First-principles data

| Formula | Method | H-H bond length within the adsorbate [Å] |
|---|---|---|
| H$_{2}$ adsorbate on the Al/Ir-terminated IrAl(110) facet | rev-vdW-DF2 | 0.75 |
| H2 adsorbed on Si-terminated C54-TiSi2(111) | rev-vdW-DF2 | 0.75 |